Simulation summary

Crystal  Symmetry  Case  Method  Remark  Lowest zone-center optical phonon frequency (negative if imaginary) [cm-1]
indium lithium iodide In₄LiI₅  R-3m, #166  same cell size and shape as Ag₄LiI₅  PBEsol  -  48.12
α-oxygen (O)  -  at 1.5 gigapascals  HSE06+D3  -  31.75
BaMn₂SbAs  I4mm, #107  -  PBEsol  not the ground state  93.00
intermetallic Cd₄Pt₂InAl  P-6m2, #187  -  PET-OMAD-S (machine-learned potential)  -  50.49